Calculated properties

Q: What does r2SCAN on HSE06 geometries give for Mn_i in c-silicon (charge +1, spin 2, about C3v symmetry, nucleus: Si with 4 Si at 2.35 to 2.36 Å, 4.53 Å from the atom with the most spin, mean of 6 alike) (remark: the isotropic part lacks core polarization)?
A: The Si-29 contact hyperfine constant is -2.75 MHz and the ²⁹Si anisotropic hyperfine parameter b (with A∥ = a + 2b) is -0.29 MHz.